Compound & Symmetry & observed & Theory & Result \\
\hline
LiMgAs & Pnma & - & a calculation of effective masses (r2SCAN on HSE06+D3's structure, without spin-orbit coupling) & hole mass in the lightest direction 0.16 mₑ; hole mass in the heaviest direction 3.13 mₑ; holes' distance to the next band at their edge 0.31 eV; electrons' least distance to the next band, among the states near their edge 0.61 eV; holes' least distance to the next band, among the states near their edge 0.10 eV; mean mass of the heavier carrier in r2SCAN 0.37 mₑ \\
K2NiF4-type barium orthostannate & - & - & a calculation of effective masses (r2SCAN on HSE06's structure, without spin-orbit coupling) & hole mass in the lightest direction 1.66 mₑ; hole mass in the heaviest direction 2.61 mₑ; holes' distance to the next band at their edge 0.72 eV; electrons' least distance to the next band, among the states near their edge 1.06 eV; holes' least distance to the next band, among the states near their edge 0.15 eV; distance from the electrons' edge to the other spin's 0.00 eV \\
silver sulphide & Cmcm, #63 & Ag2S (β): hole mass = 0.23 m_e & a calculation of effective masses (r2SCAN on HSE06's structure, without spin-orbit coupling) & hole mass in the lightest direction 0.42 mₑ; hole mass in the heaviest direction 1.52 mₑ; holes' distance to the next band at their edge 0.37 eV; electrons' least distance to the next band, among the states near their edge 0.25 eV; holes' least distance to the next band, among the states near their edge 0.20 eV; mean mass of the heavier carrier in r2SCAN 0.78 mₑ \\
zinc aluminum selenide & I$\bar{4}$, #82 & - & a calculation of effective masses (r2SCAN on HSE06's structure, without spin-orbit coupling) & hole mass in the lightest direction 1.16 mₑ; hole mass in the heaviest direction 1.27 mₑ; holes' distance to the next band at their edge 0.00 eV; electrons' least distance to the next band, among the states near their edge 0.42 eV; holes' least distance to the next band, among the states near their edge 0.00 eV; mean mass of the heavier carrier in r2SCAN 1.23 mₑ \\
HgXe$_{3}$ & P6$_{3}$/mmc, #194 & - & r2SCAN+D4 & hole mass in the lightest direction 1.92 mₑ; holes' distance to the next band at their edge 0.01 eV; limited density-of-states mass of the electrons 1.56 mₑ \\
CuGa$_{2}$Si$_{2}$As$_{5}$ & P1, #1 & - & a calculation of effective masses (r2SCAN on HSE06's structure, without spin-orbit coupling) & hole mass in the lightest direction 0.17 mₑ; hole mass in the heaviest direction 1.88 mₑ; holes' distance to the next band at their edge 0.09 eV; electrons' least distance to the next band, among the states near their edge 0.73 eV; holes' least distance to the next band, among the states near their edge 0.02 eV; distance from the electrons' edge to the other spin's 0.00 eV \\
alpha-Zr$_{2}$N$_{2}$S & - & - & a calculation of effective masses (r2SCAN on HSE06's structure, without spin-orbit coupling) & hole mass in the lightest direction 0.41 mₑ; hole mass in the heaviest direction 0.57 mₑ; holes' distance to the next band at their edge 1.01 eV; electrons' least distance to the next band, among the states near their edge 1.87 eV; holes' least distance to the next band, among the states near their edge 0.90 eV; mean mass of the heavier carrier in r2SCAN 0.50 mₑ \\
β-zirconium nitride iodide & - & - & r2SCAN+D4 & hole mass in the lightest direction 0.53 mₑ; hole mass in the heaviest direction 3.85 mₑ; holes' distance to the next band at their edge 0.00 eV; mean hole mass within the layers 0.53 mₑ \\
lead scandium antimonate & Fm$\bar{3}$m, #225 & - & a calculation of effective masses (r2SCAN on HSE06's structure, without spin-orbit coupling) & hole mass in the lightest direction 0.81 mₑ; hole mass in the heaviest direction 0.81 mₑ; holes' distance to the next band at their edge 0.08 eV; electrons' least distance to the next band, among the states near their edge 1.32 eV; holes' least distance to the next band, among the states near their edge 0.00 eV \\
magnesium metagermanate & R$\bar{3}$c, #167 & - & a calculation of effective masses (r2SCAN on HSE06's structure, without spin-orbit coupling) & hole mass in the lightest direction 0.87 mₑ; hole mass in the heaviest direction 4.87 mₑ; holes' distance to the next band at their edge 0.16 eV; electrons' least distance to the next band, among the states near their edge 3.79 eV; holes' least distance to the next band, among the states near their edge 0.01 eV \\
YAgS2 & I41md & - & a calculation of effective masses (r2SCAN on HSE06's structure, without spin-orbit coupling) & hole mass in the lightest direction 0.44 mₑ; hole mass in the heaviest direction 4.23 mₑ; holes' distance to the next band at their edge 0.00 eV; electrons' least distance to the next band, among the states near their edge 0.30 eV; holes' least distance to the next band, among the states near their edge 0.00 eV \\
barium cadmium tungsten oxide Ba2CdWO6 & #164 & - & a calculation of effective masses (r2SCAN on HSE06's structure, without spin-orbit coupling) & hole mass in the lightest direction 2.93 mₑ; hole mass in the heaviest direction 7.23 mₑ; holes' distance to the next band at their edge 0.12 eV; electrons' least distance to the next band, among the states near their edge 0.59 eV; holes' least distance to the next band, among the states near their edge 0.00 eV \\
SnGe$_{2}$O$_{6}$ & P$\bar{3}$1m, #162 & - & a calculation of effective masses (r2SCAN on HSE06's structure, without spin-orbit coupling) & hole mass in the lightest direction 1.47 mₑ; hole mass in the heaviest direction 18.42 mₑ; holes' distance to the next band at their edge 0.33 eV; least vertical distance from the electrons' band to the next, near its edge, in r2SCAN 5.00 eV; holes' least distance to the next band, among the states near their edge 0.00 eV \\
scandium indium oxide (ScIn$_{3}$O$_{6}$) & R3, #146 & - & a calculation of effective masses (r2SCAN on HSE06's structure, without spin-orbit coupling) & hole mass in the lightest direction 2.78 mₑ; hole mass in the heaviest direction 4.36 mₑ; holes' distance to the next band at their edge 0.22 eV; electrons' least distance to the next band, among the states near their edge 2.76 eV; holes' least distance to the next band, among the states near their edge 0.00 eV \\
LaHgI5 & Cm & - & a calculation of effective masses (r2SCAN on HSE06+D3's structure, without spin-orbit coupling) & hole mass in the lightest direction 1.36 mₑ; hole mass in the heaviest direction 17.91 mₑ; holes' distance to the next band at their edge 0.35 eV; electrons' least distance to the next band, among the states near their edge 0.32 eV; holes' least distance to the next band, among the states near their edge 0.02 eV; distance from the electrons' edge to the other spin's 0.00 eV \\
mercury zinc selenide (HgZn$_{3}$Se$_{4}$) & Pmm2, #25 & - & a calculation of effective masses (r2SCAN on HSE06's structure, without spin-orbit coupling) & hole mass in the lightest direction 0.26 mₑ; hole mass in the heaviest direction 6.75 mₑ; holes' distance to the next band at their edge 0.07 eV; electrons' least distance to the next band, among the states near their edge 2.06 eV; holes' least distance to the next band, among the states near their edge 0.02 eV; mean mass of the heavier carrier in r2SCAN 0.59 mₑ \\
zinc beryllium selenide (Zn$_{2}$BeSe$_{3}$) & Imm2, #44 & - & a calculation of effective masses (r2SCAN on HSE06's structure, without spin-orbit coupling) & hole mass in the lightest direction 0.24 mₑ; hole mass in the heaviest direction 3.41 mₑ; holes' distance to the next band at their edge 0.12 eV; electrons' least distance to the next band, among the states near their edge 1.44 eV; holes' least distance to the next band, among the states near their edge 0.03 eV \\
yttrium indium sulfide (YInS$_{2}$) & R$\bar{3}$m, #166 & - & DFT (r2SCAN) & hole mass in the lightest direction 0.18 mₑ; hole mass in the heaviest direction 0.55 mₑ; holes' distance to the next band at their edge 1.69 eV; electrons' least distance to the next band, among the states near their edge 0.05 eV; least vertical distance from the holes' band to the next, near its edge, in r2SCAN 1.59 eV \\
lanthanum zinc nitride (LaZn$_{3}$N$_{3}$) & P6$_{3}$/m, #176 & - & a calculation of effective masses (r2SCAN on HSE06's structure, without spin-orbit coupling) & hole mass in the lightest direction 0.21 mₑ; hole mass in the heaviest direction 1.17 mₑ; holes' distance to the next band at their edge 1.23 eV; electrons' least distance to the next band, among the states near their edge 0.51 eV; holes' least distance to the next band, among the states near their edge 0.99 eV; mean mass of the heavier carrier in r2SCAN 0.47 mₑ \\
cristobalite-type BPO4 & I-4 & - & a calculation of effective masses (r2SCAN on HSE06's structure, without spin-orbit coupling) & hole mass in the lightest direction 5.22 mₑ; hole mass in the heaviest direction 5.88 mₑ; holes' distance to the next band at their edge 0.00 eV; electrons' least distance to the next band, among the states near their edge 1.27 eV; holes' least distance to the next band, among the states near their edge 0.00 eV \\
barium oxide & F$\bar{4}$3m, #216 & - & a calculation of effective masses (r2SCAN on HSE06's structure, without spin-orbit coupling) & hole mass in the lightest direction 2.326 mₑ; hole mass in the heaviest direction 2.326 mₑ; holes' distance to the next band at their edge 0.00 eV \\
orthorhombic Cu$_{3}$AsS$_{4}$ & - & - & a calculation of effective masses (r2SCAN on HSE06's structure, without spin-orbit coupling) & hole mass in the lightest direction 0.70 mₑ; hole mass in the heaviest direction 1.58 mₑ; holes' distance to the next band at their edge 0.06 eV; electrons' least distance to the next band, among the states near their edge 0.28 eV; holes' least distance to the next band, among the states near their edge 0.00 eV; mean mass of the heavier carrier in r2SCAN 1.08 mₑ \\
PbTa2O6 & P-31m & - & a calculation of effective masses (r2SCAN on HSE06's structure, without spin-orbit coupling) & hole mass in the lightest direction 0.58 mₑ; hole mass in the heaviest direction 0.75 mₑ; holes' distance to the next band at their edge 1.62 eV; electrons' least distance to the next band, among the states near their edge 0.08 eV; holes' least distance to the next band, among the states near their edge 1.52 eV \\
Li5Cd2O4 & P2/c & - & a calculation of effective masses (r2SCAN on HSE06's structure, without spin-orbit coupling) & hole mass in the lightest direction 0.75 mₑ; holes' distance to the next band at their edge 1.47 eV; electrons' least distance to the next band, among the states near their edge 0.46 eV; holes' least distance to the next band, among the states near their edge 1.24 eV; distance from the electrons' edge to the other spin's 0.00 eV; distance from the holes' edge to the other spin's 0.00 eV \\